compound, space group, system, method, remark, result
"fluorinated wz-ZnO(101̄0), 11.9 F nm⁻²", -, "reaction Zn(C2H5)* + F* + C2H6(g) → Zn(C2H5)2* + HF(g) at a top Zn atom (originally bonded to 4 F and 1 O), 1.34 nm² cell", r2SCAN+rVV10, "not checked against measurements; a state may be metastable; the surface is metastable, as it has a lower form", reaction energy of the ligand's uptake 1.78 eV
(100) silicon with a 2×1 dimer reconstruction and every dimer atom singly F-terminated, -, "etch step (*O)(*Si)(*SiF)SiF + HF(g) → (*O)(*Si)SiF2 + *SiHF (HF breaking the Si-Si dimer bond; O inserted in one of its back bonds), 1.18 nm² cell", transition-state theory on rev-vdW-DF2//r2SCAN+rVV10, r2SCAN+rVV10 missed its lab check on barriers, "log10 of the rate of crossing the barrier in s⁻¹ (from the gas at 1 Torr, per free site, 25 °C) -15.3; log10 of the rate of crossing the barrier in s⁻¹ (from the gas at 1 Torr, per free site, 250 °C) -7.4; log10 of the rate of crossing the barrier in s⁻¹ (from the gas at 1 Torr, per free site, 600 °C) -3.0; log10 of the rate constant of crossing the barrier in s⁻¹ (from the adsorbed state, 25 °C) -10.9; log10 of the rate constant of crossing the barrier in s⁻¹ (from the adsorbed state, 250 °C) -1.1; log10 of the rate constant of crossing the barrier in s⁻¹ (from the adsorbed state, 600 °C) 4.0"
low quartz (silicon(IV) oxide), -, "B at the Si position, charge -1, C2 symmetry, local vibrational mode: the 2nd highest of 2, in a phonon gap", r2SCAN, "its lab check passed, but had no case like this; may lie within the host's longitudinal optical band", isotope shift of the harmonic wavenumber (¹⁰B in place of ¹¹B at the defect's B) 28.7 cm-1
"single Ti atom on a freestanding h-BN sheet, one layer thick, with one N atom removed", -, -, HSE06+rVV10 on r2SCAN+rVV10 geometries, not checked against measurements; a trap on the path costs more to leave, barrier to pass through the sheet from where it lands (from above) 2.04 eV; barrier to pass through the sheet from where it lands (from below) 2.04 eV
aqueous silicon–hydrogen bond oxidation in the Si(GeH₃)F₂–H cluster model of SiGe with HO₂⁻ as the oxidizing agent, -, "3 further explicit waters, etchant at 1 mol/L, multistep oxidation", ωB97M-V/C-PCM//B3LYP-D4, "this method missed its lab check; probably too high, as this functional overestimates saddles with a long O-O bond", "Gibbs energy of the second transition state relative to the separated reactants (H-O forms, Si-H breaks, O-O breaks and H transfer, 25 °C) 20.1 kJ/mol"
CH₃O adsorbed on the Ru(0001) surface, -, -, rev-vdW-DF2, -, net Bader charge on the adsorbate -0.46 e; work function change on adsorption (one adsorbate per 1.02 nm²) -0.60 eV; highest harmonic wavenumber of the adsorbate 3017 cm-1
Ta₂N (tantalum heminitride), "P3̄1m, trigonal", "Mo impurity, rich limits set by the pure elements or spontaneous vacancies, ignoring other compounds", PBEsol on r2SCAN geometries, the same calculation in r2SCAN missed its lab check, "equilibrium activation energy of diffusion by Ta vacancies, from its most stable site (Ta-rich) 6.21 eV; equilibrium activation energy of diffusion by Ta vacancies, from its most stable site (N-rich) 4.63 eV"
Yb-doped polar orthorhombic ZrO₂ (Pca2₁) with Yb on 12.5% of cation sites and charge-compensating vacancies on 3.12% of O sites, -, "stress-free, one quasi-random Zr28Yb4O62 cell", r2SCAN+rVV10, "not checked against measurements; uncertain, as one strain is very soft", Hill bulk modulus 196 GPa; Hill shear modulus 65 GPa
monoclinic zirconium(IV) oxide, "P2₁/c, monoclinic", "complex of the H interstitial and Y at the Zr position, charge 0, C1 symmetry, local vibrational mode: the highest of 2, mainly a stretch of O-H", r2SCAN, the neighbours' giving way would lower it by roughly 2%, anharmonic fundamental wavenumber (along this mode alone) 3359 cm-1; anharmonic first-overtone wavenumber 6520 cm-1; anharmonic fundamental wavenumber (with D in place of H) 2480 cm-1; anharmonic H/D wavenumber ratio 1.354; anharmonic change of the wavenumber (from the harmonic one) -5.3 %
SiH2N(C(CH3)(NCH(CH3)2))(CH(CH3)2) adsorbed on Ni-terminated δ-Ni2Si(100) (axes b < a < c), -, -, RPBE//rev-vdW-DF2, the same calculation in rev-vdW-DF2 missed its lab check, "formation energy (against CH4(g), NH3(g), SiH4(g) and H2(g)) 7.40 eV"
β-Si3N4(0001) with 6.0 Cl and 6.0 NH per nm², -, "etch step (*N)2(*NH)SiCl + HCl(g) → (*N)2SiCl2···*NH2 (HCl adding across the Si-N back bond (to *NH)), 1.50 nm² cell", transition-state theory on HSE06-D3(BJ)//r2SCAN+rVV10 with a ωB97M-V cluster correction, r2SCAN+rVV10 missed its lab check on barriers, "log10 of the rate of crossing the barrier in s⁻¹ (from the gas at 1 Torr, per free site, 25 °C) -31.9; log10 of the rate of crossing the barrier in s⁻¹ (from the gas at 1 Torr, per free site, 250 °C) -17.4; log10 of the rate of crossing the barrier in s⁻¹ (from the gas at 1 Torr, per free site, 600 °C) -9.6; log10 of the rate constant of crossing the barrier in s⁻¹ (from the adsorbed state, 25 °C) -25.4"
Ca-doped rutile TiO₂ with 1 Ca replacing Ti and 2 interstitial H per 8 formula units, -, "lowest arrangement found, stress-free, space group Cm", r2SCAN+rVV10, not checked against measurements, share of O in the valence band edge 0.97; share of Ti in the conduction band edge 0.96
amorphous InGaZnO_x (In/Ga/Zn molar ratio 4/2/3), -, "O atom (bonded to 2 In and 1 Zn; 3.17 Å from the defect) at interstitial H (charge +1; as a hydroxyl; nearest metals Zn at 2.4 Å, In at 2.4 Å, In at 2.7 Å, In at 2.8 Å and In at 3.0 Å)", r2SCAN, "not checked against measurements; a learned potential made the glass; without the cell's charged background, about 0.2 eV higher per unit of positive charge; with the core hole its sign may differ", initial-state O 1s binding-energy shift (relative to its element's mean in the defect-free film) -0.45 eV; initial-state O 1s binding-energy shift (relative to the same atom without the defect) 0.18 eV
glassy InGaZnO₄, -, "Zn atom (bonded to 5 O; 3.60 Å from the defect) at an O vacancy holding one H (charge -1; as H on metal; the missing O was bonded to 3 In and 1 Ga; nearest metals Ga at 1.5 Å, Zn at 1.9 Å, Ga at 2.2 Å, Zn at 3.2 Å and Ga at 3.3 Å)", LAK on r2SCAN geometries, "such values missed their lab check; a learned potential made the glass; metals trap two of the electrons, and in HSE06 such forms are almost never as stable as charge +1", quadrupole coupling C_Q of ⁶⁷Zn 18.2 MHz
surface reaction RhCl₃* + H* ⟶ RhCl₂* + HCl* on the Al/Rh-terminated RhAl(110) slab, -, -, optB88-vdW//rev-vdW-DF2, "the same calculation in rev-vdW-DF2 missed its lab check; only an estimate, as no saddle converged", activation barrier from the separately adsorbed reactants 0.61 eV
uncovered GaN (101̄0) crystal face, -, "etch step Br2(g) → Br (on 1 Ga) + Br (on 1 N) (Br2 breaking its Br-Br bond), 0.99 nm² cell", r2SCAN+rVV10, not checked against measurements; a lower path may exist, activation barrier (from the adsorbed state) 0.09 eV; transition-state energy (relative to the separated reactants) -1.26 eV; reverse barrier 0.88 eV